Formula	Symmetry	System	Theory	Remark	Reciprocal of the direction-averaged inverse hole effective mass [m0]
GeSi2O6	C222, No. 21	+3.6% (100) biaxial strain, out-of-plane dimension fixed	PBEsol	doubtful	2.765
Pb2SSe	C2/c	-	LDA	doubtful: the gap is so narrow that the bands may be inverted	0.091